Simulation summary

When MnZrO3 in R-3 is calculated with DFT (PBE), the cell volume per atom is 12.4 Å³/atom.
We ran GFN1-xTB (tight binding) on InAlP2 in P-4m2 (under biaxial strain of +2% in the (001) plane, other dimensions fixed) and found that its E_strain is 8.875 meV/atom and its mean in-plane stress (negative in compression) is 2.839 GPa.
In the lab, LuS (Fm-3m) shows a = 5.35 Å (cubic). We ran DFT (PBE) on B1 LuS and found that its a-axis lattice constant is 5.378 Å, its volumetric mass density is 8.839 g cm⁻³, its average nearest-neighbor distance is 2.689 Å and its shortest interatomic distance involving Lu is 2.689 Å.
When Ca4SiIBr3 in P-43m is calculated with DFT (PBE) (remark: doubtful: it includes the strain energy of another functional's geometry), the enthalpy of formation is -1.18 eV atom⁻¹.